{"formula": "Cr(AsF6)F2", "sg": "C2/c", "xc": "r²SCAN+U+rVV10", "remark": "the magnetic order is undecided", "total magnetic moment per atom [Bohr magnetons per atom]": 0.30}
{"formula": "ordered K0.5Li0.5OsO3", "sg": "P63/mmc", "xc": "r²SCAN with spin-orbit coupling, self-consistent", "magnetic anisotropy energy density K calculated self-consistently with r²SCAN [MJ/m³]": -11.07, "E_MCA per magnetic atom (self-consistent r2SCAN+SOC) [meV]": -4.521}